Simulation summary

1. (101)-oriented alpha-cristobalite SiO2 with 4.9 Q3 Si-OH surface sites per nm², band of the rock of CH3 bonded to N (mixed with the antisymmetric deformation of CH3 bonded to N; the highest in wavenumber of 3 such; 3 modes per cell) at the reacting site after the step O-H* + HfCp(NMe2)3 → O-Hf(NMe2)3* + CpH, 1.6 nm² cell: DFT-PBEsol (remark: such values missed their lab check in r2SCAN+rVV10; the product may have lower forms) ω_harm (intensity-weighted mean) 1225 cm-1